PBEsol predicts that In$_2$GaAl$_2$N$_5$ (indium gallium aluminum nitride) (space group R3m) (+1.2% equibiaxial strain in (0001)) has a lattice parameter a of 3.316 Å, a lattice parameter c of 40.35 Å, a calculated density of 5.488 g/cm3, an average nearest-neighbor distance ⟨d$_{NN}$⟩ of 1.951 Å, a shortest bond length from Al to its first coordination sphere of 1.865 Å and a maximum first-shell bond length around aluminum of 1.990 Å.